First-principles data

Formula, Case, Method, Remark, Result
NH2* → NH* + H* step on the Al-terminated γ-TiAl(110) slab, -, RPBE//rev-vdW-DF2, -, activation barrier from the adsorbed reactant 1.12 eV
*SiF2CH3 → *SiFCH3 + *F over Ru(0001), -, rev-vdW-DF2, this method missed its lab check, activation barrier from the adsorbed reactant 1.01 eV
surface decomposition of C2H4* to CH2CH* + H* on the Si termination of Mo5Si3(110), -, RPBE//rev-vdW-DF2, -, activation barrier from the adsorbed reactant 0.96 eV; energy of the transition state relative to the gas-phase reactant 0.04 eV
CCHCHCCHC* → CHCCHCHC* + C* on O-precovered Rh(111) (6.0 O/nm²), surface cell area 1.01 nm², RPBE//rev-vdW-DF2, "the layer rearranges into a higher form than its reference, and a lower one may exist", "activation barrier from the adsorbed reactant 1.54 eV; reverse activation barrier from the separately adsorbed products 0.94 eV; energy of the transition state less that on the clean surface, both relative to the gas 1.42 eV"